| Formula | Symmetry | Functional | Remark | Effective mass of electrons [m0] |
|---|---|---|---|---|
| Zn2HgMgSe4 | #121 | r²SCAN | - | 0.13 |
| Au3PS4 | #31 | optB88-vdW | - | 1.34 |
| Ga4InAgS4Se4 | #111 | PBEsol | - | 0.14 |
| SnMgP2O8 | #12 | WC | - | 0.56 |
| SnSr2O2Se2 | #12 | r²SCAN | doubtful | 0.29 |
| ScAuTe2 | R-3m | BEEF-vdW | - | 0.26 |
| IrLiTe2 | #166 | HSE06 | - | 0.44 |
| RhKSe2 | #166 | rev-vdW-DF2 | - | 0.29 |
| Na2CsP | #160 | r²SCAN | - | 0.15 |
| SnMg2SiN4 | #82 | mBEEF | - | 0.28 |
| Si2STe3 | Cm | SCAN+rVV10 | - | 0.52 |
| SnAlNaO4 | #82 | HSE06 | - | 0.46 |
| Zn2SeTe | #26 | r²SCAN | - | 0.13 |
| Ac4N2S3 | #12 | HSE06 | - | 0.89 |
| Bi2Mg2RbCs | #99 | HSE06 | - | 0.10 |
| Cs3BO3 | #176 | LDA | - | 0.77 |